formula & space group & method & remark & structural energy difference relative to the Pnma form [meV per atom] \\
\hline
CO$_{2}$ & P4$_{2}$/mnm, #136 & r2SCAN0 & doubtful: it includes the strain energy of another functional's geometry & -4.31 \\
Bi & P6$_{3}$/mmc, #194 & PET-OMAD-S (machine-learned potential) & - & 101.1 \\